YSeH in No. 187, uniaxially strained by -1.2% along [11-20] by DFT (PBEsol) (remark: without LO-TO splitting) -> maximum zone-center phonon frequency (no LO-TO splitting) 1154 cm-1
ordered Sn0.5Si0.5C in No. 115, +3% biaxial strain parallel to (110) by rSCAN (remark: without LO-TO splitting) -> maximum zone-center phonon frequency (no LO-TO splitting) 694 cm-1
Zn4CdMgO6 in No. 8 by MACE-MPA-0 (machine-learned potential) (remark: without LO-TO splitting) -> maximum zone-center phonon frequency (no LO-TO splitting) 546 cm-1
YNbO4 (yttrium niobate) in No. 13 by r2SCAN meta-GGA (remark: without LO-TO splitting) -> maximum zone-center phonon frequency (no LO-TO splitting) 805 cm-1 [experimental value: YNbO4 (M fergusonite (monoclinic), C2/c): highest zone-centre phonon = 815 cm⁻¹ (powder, Raman-active modes only, Raman spectroscopy)]